Calculated properties

r2SCAN predicts that CuGa3Y2Zn4 [P-4m2] (+2% equibiaxial strain in (100), other strain components zero) has a density of states within about 0.2 eV of the Fermi level of 0.332 states/eV per atom, an energy relative to the unstrained cell of 9.262 meV/atom and a mean in-plane stress, positive in tension of 3.969 GPa.

MS0 gives hcp tin [P6_3/mmc] a density of states within about 0.2 eV of the Fermi level of 0.471 states/eV per atom, a mean Fermi velocity of 13.52 10⁵ m/s and an energy relative to the diamond structure of 47.19 meV/atom.

MN15-L predicts that A15 Cr3Pt (P = 10 GPa) has a density of states within about 0.2 eV of the Fermi level of 1.274 states/eV per atom.

PBEsol gives americium triiodide [P6_3/m] (remark: doubtful) a density of states within about 0.2 eV of the Fermi level of 1.502 states/eV per atom and a spin polarisation near the Fermi level of 99.46 %.

PBEsol predicts that RuPt2Ni2Ga5 [P4mm] (on the lattice of RuPt2Ni2Al5) has a density of states within about 0.2 eV of the Fermi level of 0.397 states/eV per atom.

revTPSS gives L12 Pt3Sn [Pm-3m] (+2% [111] uniaxial strain) a density of states within about 0.2 eV of the Fermi level of 0.308 states/eV per atom, a mean Fermi velocity of 3.071 10⁵ m/s, an energy relative to the unstrained cell of 4.390 meV/atom and a uniaxial stress, positive in tension of 4.453 GPa.

HISS gives niobium disulfide [R-3m] (-3% [11-20] uniaxial strain) a density of states within about 0.2 eV of the Fermi level of 0.442 states/eV per atom and a mean Fermi velocity of 5.976 10⁵ m/s.

PBEsol gives MoIr7 [P-6m2] a density of states within about 0.2 eV of the Fermi level of 0.958 states/eV per atom, a shear modulus (Hill average) of 170.4 GPa, a Young's modulus (Hill average) of 444.4 GPa, an elastic constant C11 of 650.9 GPa, an elastic constant C12 of 225.7 GPa and an elastic constant C13 of 238.8 GPa.